* niobium ruthenium arsenide (NbRuAs) (F-43m, cubic), on the lattice of NbRuSb: PBEsol static relative permittivity 44.4
* CaYPd₄Zn₂ intermetallic (P-6m2, hexagonal): MACE-MPA-0 (machine-learned potential) E_f -0.72 eV/atom
* barium gold arsenide (Ba₂AuAs) (Fm-3m, cubic): PBEsol+D3 atomic volume 29.4 Å³ per atom
* rubidium yttrium bismuth telluride (Rb₂YBiTe₄) (P2/m, monoclinic): PET-OMat-S (machine-learned potential) bulk modulus B_0 26 GPa
* indium telluride (In₃Te₄) (R-3m, rhombohedral): rVV10 unit-cell parameter a 4.385 Å, unit-cell parameter c 40.85 Å, calculated density 6.260 g/cm³, mean nearest-neighbor separation 3.008 Å, shortest Te–X distance (X in the first shell) 2.940 Å, maximum first-shell Te–neighbour separation r_max 3.280 Å [experimental value: a = 4.27, c = 40.9 Å (hR7)]
* Mg₄BiSbN₆ (Cm, monoclinic): PBEsol (remark: doubtful) mean clamped-ion dielectric constant 6.609, directionally averaged long-wavelength refractive index 2.571
* SnGeSi₄ (I-4m2, tetragonal), -0.75% biaxial strain in the (001) plane: PET-OMat-S (machine-learned potential) atomic volume 23.0 Å³ per atom
* In₃AlP₃Sb (R3m, rhombohedral): HSE06 unit-cell parameter a 8.395 Å, unit-cell parameter c 10.37 Å, calculated density 4.614 g/cm³, mean nearest-neighbor separation 2.500 Å, average distance d_avg from In to the 4 nearest atoms 2.619 Å